First-principles data

Compound & Symmetry & Case & Method & Remark & d$_{min}$(F–F) [Å] & d$_{min}$(F–Mo) [Å] & d$_{min}$(Mo–Mo) [Å] \\
\hline
Mo (molybdenum) & #229 & fluorine atoms randomly occupying molybdenum lattice sites, c = 3.0/100 per lattice site & PBEsol & many defects may have changed form on relaxing & 2.18 & 2.11 & 2.53 \\